Calculations on Cu2ZnSnS3Se (No. 5) with PBE+D3(BJ) (remark: doubtful: it includes the strain energy of another functional's geometry) yield an energy relative to the P1 ordering with 50% unlike pairs of 0.806 meV/atom.